L12 AgAu3
functional: r²SCAN
ρ: 16.64 g/cc
decomposition energy ΔEd (compound minus competing phases): -13 meV atom⁻¹
cohesive energy Ec: 3.34 eV atom⁻¹
density of states at the Fermi level: 0.27 per eV per atom

Ag1 F5 Se1 [Fmm2]
functional: rev-vdW-DF2
ρ: 3.65 g/cc
decomposition energy ΔEd (compound minus competing phases): 74 meV atom⁻¹

Cl2 Cs1 F2 Rb1 [I4mm]
functional: r²SCAN
ρ: 3.37 g/cc
decomposition energy ΔEd (compound minus competing phases): 8 meV atom⁻¹
cohesive energy Ec: 2.96 eV atom⁻¹

Cu1 S7 Sc3 Si1 [P6_3]
functional: r²SCAN
ρ: 3.41 g/cc
decomposition energy ΔEd (compound minus competing phases): 89 meV atom⁻¹
cohesive energy Ec: 4.96 eV atom⁻¹